First-principles data

We ran DFT-r2SCAN on the (111) surface of TaVC (P2/m) and found that its vacuum work function is 4.56 eV.
We ran RPBE on the (110) surface of Ni3RhSi4 (P21/m) (no spin) and found that its vacuum work function is 4.51 eV.
When InHf4N2 (110) (Cmcm) is calculated with DFT-r2SCAN, the vacuum work function is 3.55 eV.
We ran DFT-PBEsol on Zr4N (010) (Cmce) and found that its vacuum work function is 3.43 eV.
We ran r2SCAN+rVV10 on RhRuSc2 (211) (Fm-3m) and found that its vacuum work function is 3.64 eV.
When Hf2LaN3 (10-13) (P-3m1) is calculated with DFT-r2SCAN, the vacuum work function is 2.14 eV.
We ran DFT-PBEsol on the (103) surface of TiW2Re (Immm) and found that its vacuum work function is 3.93 eV.
When the (110) surface of HoAuPb (F-43m) is calculated with DFT-r2SCAN, the vacuum work function is 3.91 eV.
When Hf6ON (2-1-13) (R-3) is calculated with DFT-r2SCAN, the vacuum work function is 3.91 eV.
We ran DFT-r2SCAN on InAg4Li4 (001) (I4/mmm) and found that its vacuum work function is 3.57 eV.
We ran DFT-r2SCAN on the (010) surface of YPd (Cmcm) and found that its vacuum work function is 3.00 eV.
When 1T-ZrTe2 (0001) (P-3m1) is calculated with r2SCAN+D4, the vacuum work function is 5.02 eV.
We ran DFT-r2SCAN on the (210) surface of FeCoP (Pnma) and found that its vacuum work function is 4.75 eV.
When Pt3Pr2 (130) (Cmce) is calculated with DFT-r2SCAN, the vacuum work function is 3.09 eV.
When B20 FeGe (100) is calculated with DFT-r2SCAN, the vacuum work function is 4.49 eV.
When La2Te5 (010) (Cmcm) is calculated with r2SCAN+D4, the vacuum work function is 5.21 eV.
We ran DFT-r2SCAN on Fe9Sc2Ho (10-14) (R-3m) and found that its vacuum work function is 3.51 eV.
When Nb2Ta2C3 (31-1) (C2/m) is calculated with DFT-r2SCAN, the vacuum work function is 3.71 eV.
When L12 ZnPt3 (110) (Pm-3m) is calculated with DFT-r2SCAN, the vacuum work function is 5.01 eV.
We ran DFT-PBEsol on the (010) surface of Hf5Zr2N2 (C2/m) and found that its vacuum work function is 3.52 eV.
When the (001) surface of CoIr2Te6 (C2/m) is calculated with DFT-r2SCAN, the vacuum work function is 4.71 eV.
We ran r2SCAN+rVV10 on alpha-Nb2C (100) (Pnma) and found that its vacuum work function is 3.49 eV.
When Cd2PdDy (010) (Cmcm) is calculated with DFT-r2SCAN, the vacuum work function is 3.39 eV.
We ran DFT-r2SCAN on Ni2Fe7 (01-11) (P-3m1) and found that its vacuum work function is 3.84 eV.
When Al4Mo2Er (101) (I4/mmm) is calculated with DFT-r2SCAN, the vacuum work function is 3.31 eV.
When Sc6BiSe3 (20-3) (P21/m) is calculated with DFT-r2SCAN, the vacuum work function is 3.22 eV.
We ran DFT-r2SCAN on AgPd2Ca (114) (I4/mmm) and found that its vacuum work function is 3.51 eV.
We ran DFT-r2SCAN on the (131) surface of Tb6PdSe5 (C2/m) and found that its vacuum work function is 2.87 eV.
When ordered Ta1.75Nb0.25W (100) (Immm) is calculated with r2SCAN+rVV10, the vacuum work function is 4.93 eV.
When the (010) surface of TaPtTe5 (Cmcm) is calculated with r2SCAN+D4, the vacuum work function is 4.83 eV.
We ran DFT-r2SCAN on CdAg5Li2 (201) (Pbam) and found that its vacuum work function is 4.06 eV.
We ran DFT-r2SCAN on InTa2C (10-10) (P63/mmc) and found that its vacuum work function is 3.92 eV.